Compound & Symmetry & System & Functional & Remark & Formation energy with Fermi level in mid gap [eV] \\
\hline
Bi$_{14}$O$_{16}$(SeO$_4$)$_5$ & C2, no. 5 & interstitial Bi (Bi$_{\mathrm{i}}$), assuming phase equilibrium with the bulk decomposition products & r2SCAN with HSE06 band edges & - & 4.24 \\
Cu$_2$HgSiTeS$_3$ & Cm, no. 8 & S-on-Te antisite (STe), defect formation energy minimized over growth conditions & r2SCAN with HSE06 band edges & Its formation energy is below zero at every Fermi level, so either the crystal takes up this defect in bulk, or a competing phase that would limit it isn't listed & -0.16 \\